Relaxed structures from a DFT study of an ordered monolayer of the carboxylic acid C19H38O2 (R-COOH → RCOO* + ½ H2, R = octadecyl) on bare W(110)

They can include metastable forms, forms that only their symmetry keeps from distorting, and reference structures, such as a clean host or a free molecule. Many lattices were held, and may come from another functional. Learned potentials proposed many of the starting structures, and made any amorphous part.

A slab (19 C, 37 H, 2 O and 12 W atoms), relaxed in rev-vdW-DF2 with the first 6 atoms held:
70
Lattice="0.9126 5.1624 0 -3.6504 2.5812 0 0 0 54" pbc="T T F"
W -1.825 1.291 1
W -2.738 3.872 1
W 0 3.872 1
W 0 0 3.235
W -0.913 2.581 3.235
W -1.825 5.162 3.235
W -2.75 3.863 5.482
W 0.011 3.883 5.47
W -0.912 6.452 5.505
W -1.81 5.149 7.617
W -0.967 2.614 7.654
W 0.877 5.128 7.823
O -0.676 1.368 9.404
O -2.106 6.316 9.384
C -1.908 1.963 9.66
H -0.801 4.359 10.856
C -2.035 2.587 11.028
H -2.986 3.142 11.049
H 0.064 2.939 11.45
C -0.898 3.478 11.517
H -2.158 1.732 11.726
C -1.165 3.914 12.961
H -2.12 4.475 13.001
H 0.108 5.672 12.997
H -1.329 3.012 13.585
C -0.059 4.755 13.595
H -2.754 6.777 13.558
C -0.363 5.137 15.044
H -0.033 1.748 15.119
H -1.325 5.686 15.086
H -2.869 2.856 15.649
H -0.522 4.215 15.638
C -0.183 0.817 15.701
C -0.485 1.172 17.157
H -1.452 1.71 17.212
H -2.905 5.534 17.242
H 0.282 5.402 17.738
H -2.078 4.062 17.757
C -3.046 4.597 17.818
C 0.308 2.358 19.278
H -0.66 2.894 19.341
H -2.115 6.721 19.367
H 0.167 1.422 19.853
H -1.283 5.248 19.87
C -2.252 5.782 19.939
C -2.543 6.116 21.401
H -2.233 2.737 21.489
H 0.137 4.066 21.47
H -1.397 1.266 21.992
H -2.677 5.176 21.973
C -2.367 1.798 22.061
C -2.659 2.132 23.523
H -3.629 2.664 23.591
H -1.435 3.916 23.614
H -0.6 2.444 24.115
H -1.881 6.355 24.094
C -1.57 2.976 24.184
C -1.864 3.306 25.647
H -2.832 3.84 25.714
H -0.638 5.088 25.75
H -2.003 2.365 26.214
H 0.194 3.613 26.245
C -0.775 4.145 26.315
C -1.069 4.473 27.78
H -2.037 5.004 27.845
H -0.739 1.101 27.894
H -1.204 3.532 28.345
C 0.026 5.314 28.435
H -2.659 7.364 28.431
H -0.219 5.558 29.481

A slab (38 C, 74 H, 4 O and 28 W atoms), relaxed in rev-vdW-DF2 with the first 14 atoms held:
144
Lattice="4.563 10.3248 0 -3.6504 2.5812 0 0 0 54" pbc="T T F"
W -1.825 1.291 1
W -2.738 3.872 1
W 0 3.872 1
W -0.913 6.453 1
W 1.825 6.453 1
W 0.913 9.034 1
W 3.65 9.034 1
W 0 0 3.235
W -0.913 2.581 3.235
W -1.825 5.162 3.235
W 0.913 5.162 3.235
W 0 7.744 3.235
W 2.738 7.744 3.235
W 1.825 10.325 3.235
W -2.739 3.862 5.443
W -1.82 1.293 5.465
W 0.005 3.871 5.517
W 1.814 6.446 5.497
W -0.908 6.452 5.523
W 3.643 9.033 5.493
W 0.921 9.052 5.486
W 0.012 0.039 7.592
W -0.935 2.544 7.618
W 0.031 7.746 7.642
W -1.875 5.11 7.714
W 2.699 7.797 7.717
W 0.948 5.189 7.822
W 1.845 10.366 7.759
O -0.529 5.282 9.412
O -1.209 7.529 9.412
C -1.56 6.191 9.653
O 2.951 7.64 9.801
O 1.538 10.394 9.822
C 0.421 10.135 10.406
H -2.357 3.832 10.687
H 0.331 3.755 10.825
C 1.365 3.408 10.966
C -2.267 4.561 11.516
H 0.987 8.585 11.623
H -1.827 6.676 11.704
H 2.052 6.48 11.802
C 0.496 9.564 11.791
H -0.708 1.707 11.978
H -1.293 4.368 12
H 1.221 10.153 12.379
C 0.257 1.738 12.521
C 2.829 6.766 12.533
H -3.079 2.181 12.633
H 2.497 7.706 13.009
H -0.324 7.326 13.088
H 0.188 2.595 13.221
C -3.211 3.034 13.328
H 0.857 5.177 13.623
C -0.684 8.247 13.587
H 2.919 10.334 13.681
H -2.269 3.1 13.908
C 1.678 5.352 14.347
H 0.11 8.518 14.311
C 3.839 10.49 14.277
H -1.551 5.834 14.642
H 0.669 10.979 14.579
H -0.921 1.06 14.899
H 1.372 6.232 14.945
C 4.06 9.284 15.189
C 1.819 4.131 15.257
H -0.288 3.644 15.376
H 1.976 8.761 15.399
H 1.29 12.051 15.836
H -0.983 6.872 15.952
C 0.565 3.804 16.066
C 2.845 8.958 16.058
H -2.652 4.281 16.334
H -0.308 9.459 16.391
H 0.289 4.677 16.688
H 2.571 9.848 16.657
C 0.734 2.575 16.959
C 3.049 7.762 16.987
H -1.363 2.069 17.129
H 0.955 7.244 17.137
H -2.05 5.314 17.633
H 0.252 10.545 17.664
C -0.499 2.246 17.8
C 1.811 7.424 17.818
H -0.031 0.152 18.094
H 2.277 5.33 18.11
H -0.771 3.126 18.414
H 1.527 8.301 18.43
C -0.307 1.031 18.708
C 1.995 6.207 18.724
H -0.104 5.701 18.872
H 2.163 10.833 18.881
H -3.094 3.792 19.379
H -0.799 8.965 19.405
C 0.755 5.871 19.552
C 3.025 11.02 19.551
H 1.208 3.773 19.837
H 3.513 8.932 19.855
H -1.817 1.576 20.161
H 0.478 6.747 20.17
C 0.935 4.651 20.454
C 3.224 9.81 20.465
H -1.163 4.146 20.609
H 1.134 9.275 20.629
H 1.796 4.821 21.131
H 4.082 10.001 21.14
C -0.304 4.322 21.287
C 1.994 9.463 21.303
H 0.158 2.228 21.594
H 2.487 7.376 21.595
H -0.58 5.204 21.896
H 1.707 10.339 21.916
C -0.125 3.11 22.201
C 2.199 8.25 22.21
H -2.214 2.571 22.338
H 0.114 7.695 22.384
H 0.729 3.292 22.883
H 3.059 8.44 22.881
C -1.37 2.781 23.025
C 0.975 7.894 23.053
H 1.493 5.813 23.348
H -0.854 0.711 23.397
H -1.672 3.673 23.605
H 0.682 8.767 23.667
C -1.186 1.596 23.973
C 1.196 6.684 23.963
H 1.3 11.337 24.047
H -0.889 6.129 24.133
H 2.054 6.885 24.635
H -0.365 1.821 24.683
C -0.027 6.318 24.804
C 2.114 11.57 24.76
H 0.496 4.238 25.068
H 2.623 9.488 25.187
H -2.786 2.134 25.322
H -0.317 7.184 25.429
C 0.192 5.095 25.697
C 2.303 10.398 25.722
H -1.898 4.49 25.865
H 1.369 10.161 26.259
H 1.044 5.29 26.374
C -1.038 4.713 26.519
H 3.073 10.626 26.477
H -0.85 3.822 27.138
H -1.34 5.533 27.192
